DFT results

Task: estimate the r²SCAN result for HP-(VO)₂P₂O₇.
Answer: density 3.44 g/cm³, energy relative to competing phases 3 meV/atom and cohesive energy 5.69 eV/atom

Task: estimate the r²SCAN+rVV10 result for the nickel hafnium fluoride NiHfF₇ in P2/c.
Answer: density 5.94 g/cm³, energy relative to competing phases 71 meV/atom and cohesive energy 5.08 eV/atom